Simulation summary

BaAg₇Al₅ in Imm2, orthorhombic | DFT-r2SCAN | width of the hyperbolic frequency range: 0.00 eV | mean ε2 over 800–2500 nm (interband only, no Drude term): 53
La₈Mg₂In in C2/m, monoclinic | DFT-r2SCAN | width of the hyperbolic frequency range: 0.00 eV | mean ε2 over 800–2500 nm (interband only, no Drude term): 50
BaCaCuAl in R3m, rhombohedral | r2SCAN+rVV10 | width of the hyperbolic frequency range: 0.00 eV | mean ε2 over 800–2500 nm (interband only, no Drude term): 34
CaAu₂SnGe in P4/nmm, tetragonal | DFT-r2SCAN | width of the hyperbolic frequency range: 0.00 eV | mean ε2 over 800–2500 nm (interband only, no Drude term): 23